Within HSE06+D3(BJ), a neutral H interstitial in Hf4TaSe10 [C2/m] (30-atom cell, from the pure elements) (remark: doubtful: it includes the strain energy of another functional's geometry) is found to have a defect formation enthalpy ΔHf of 0.46 eV.
A N_O center (next to 5 Ba and 1 La) in Ba4LaO5 [#79] (1 in every 15 substituted) was studied in r2SCAN+SOC, where its electronic DOS in a window of about ±0.4 eV centered on the Fermi energy equals 0.182 states/eV per atom.